* YAu₆Ga (C2/m): r2SCAN CIELAB lightness 85, a* 0.00, b* 8, CIELAB chroma C* 8
* Ca2Ni2Ga (Immm): r2SCAN CIELAB lightness 79, a* -3, b* 8, CIELAB chroma C* 8
* Hf4Zn2Al5 (P2/m): r2SCAN CIELAB lightness 79, a* 1, b* 3, CIELAB chroma C* 3
* NbNiS₂ (P2₁/c): r2SCAN+rVV10 CIELAB lightness 69, a* 0.00, b* -1, CIELAB chroma C* 1
* V₆IrSb (Pm3̄): r2SCAN CIELAB lightness 85, a* -1, b* 2, CIELAB chroma C* 2
* Ca₃Cu₂Ag₄ (C2/m): r2SCAN CIELAB lightness 88, a* -4, b* 7, CIELAB chroma C* 8
* Sr₂MgPt₂Al (Ibam): r2SCAN CIELAB lightness 84, a* -2, b* 16, CIELAB chroma C* 16
* Ti₃CPN (P3̄m1): r2SCAN CIELAB lightness 78, a* -1, b* 4, CIELAB chroma C* 4
* Zr₄NiPt (I422): r2SCAN CIELAB lightness 82, a* 0.00, b* 4, CIELAB chroma C* 4
* CuZn₃ (P6₃/mmc): r2SCAN CIELAB lightness 80, a* -7, b* -10, CIELAB chroma C* 12
* YPtAl₅ (P4/mmm): r2SCAN CIELAB lightness 78, a* -4, b* 2, CIELAB chroma C* 4
* MnCoNiSb (F4̄3m): r2SCAN CIELAB lightness 77, a* 4, b* 6, CIELAB chroma C* 7